Simulation summary

formula & symmetry & case & method & remark & result \\
\hline
ordered Nb0.5Ta0.5C & #123 & - & MACE-MPA-0 (machine-learned potential) & without LO-TO splitting & highest zone-center phonon 538 cm⁻¹ \\
ordered Sn0.5Si0.5O2 & #216 & - & PBEsol & - & volume 22.4 Å³ per atom \\
Br1 Cs3 I2 & #139 & -2.25% biaxial strain in the (001) plane & SevenNet-l3i5 (machine-learned potential) & - & volume 55.2 Å³ per atom \\
Al1 B5 N6 & #38 & at 3 GPa & LDA & - & calculated smallest direct gap 2.717 eV \\
intermetallic InSn & #194 & -1% biaxial strain in the (11-20) plane & LDA & doubtful & density of states within about 0.2 eV of the Fermi level 0.559 states/eV per atom; mean Fermi velocity 10.51 10⁵ m/s \\
calcium manganese iron oxide (Ca6Mn3FeO12) & #155 & - & PBE+U & - & lattice constant a 9.243 Å; lattice constant c 10.75 Å \\
titanium dioxide-II & #60 & +3% biaxial strain in the (010) plane, other dimensions held & PBE & - & mean distance to the nearest neighbour 1.906 Å; shortest distance from O to its first shell of neighbours 1.906 Å; longest distance from O to its first shell of neighbours 2.169 Å \\
ZrSi3C2Ge2 & P3m1 & - & PBE & - & density of states within about 0.2 eV of the Fermi level 0.328 states/eV per atom \\
In2ScAlN4 & Pm & - & HSE06 & - & calculated smallest direct gap 2.069 eV \\
ordered MoS0.5SeTe0.5 & #156 & +0.5% biaxial strain in the (0001) plane & GW (G0W0@PBE) & doubtful & calculated band gap 0.93 eV \\
Ca2FeTaO6 & P21/m & - & r2SCAN & - & magnetic moment 0.00 μB per atom \\
intermetallic Au2In & #194 & - & LAK & - & density of states within about 0.2 eV of the Fermi level 0.283 states/eV per atom \\
intermetallic Ag3Cd3Sn2 & #25 & +2.25% shear strain between [001] and [100] & PBEsol & - & mean distance to the nearest neighbour 2.893 Å; shortest distance from Sn to its first shell of neighbours 2.989 Å; longest distance from Sn to its first shell of neighbours 3.462 Å \\
ordered Mg0.75Zn0.25O & #12 & -3.6% biaxial strain in the (001) plane & vdW-DF-C09 & doubtful & hole mass (harmonic mean over directions) 1.443 m_e \\
bismuth indium gallium oxide (BiIn2GaO6) & #146 & - & PBE & - & calculated smallest direct gap 2.404 eV \\
HfN (hafnium nitride) & #186 & - & PBE & doubtful & mean Fermi velocity 4.029 10⁵ m/s \\
lanthanum yttrium aluminum oxide (La2YAlO6) & #12 & - & LDA & - & calculated band gap 3.94 eV \\
intermetallic Mn2AgZn & #123 & - & SevenNet-0 (machine-learned potential) & doubtful: it relaxed to a cell whose proportions differ from the given one's by over 8% & formation energy 0.16 eV per atom \\
WMoTe4 & P-3m1 & -0.8% biaxial strain in the (0001) plane & LDA & - & hole mass (harmonic mean over directions) 0.576 m_e \\
O8 P1 Pb3 Ta1 & #160 & - & rev-vdW-DF2 & - & volume 15.0 Å³ per atom \\
TaP (tantalum phosphide) & #109 & - & r2SCAN & - & shear modulus (Hill average) 123.4 GPa; Young's modulus (Hill average) 310.6 GPa; energy relative to the WC type structure -1.62 meV/atom; Poisson's ratio (Hill average) 0.259; longitudinal speed of sound in a polycrystal 5.826 km/s; transverse speed of sound in a polycrystal 3.324 km/s \\
Ge2 Si2 Ta1 Ti3 & #47 & - & PBEsol & - & volume 15.3 Å³ per atom \\
hafnium titanium tin oxide (Hf2TiSnO8) & #71 & +1.5% uniaxial strain along [010] & SevenNet-l3i5 (machine-learned potential) & - & volume 12.3 Å³ per atom \\
In5P4Sb & I-4m2 & +2% uniaxial strain along [100] & PBEsol & - & lattice constant c 29.64 Å; density 4.984 g/cm³; mean distance to the nearest neighbour 2.586 Å; shortest distance from Sb to its first shell of neighbours 2.761 Å; longest distance from Sb to its first shell of neighbours 2.767 Å; mean transverse strain -0.567 % \\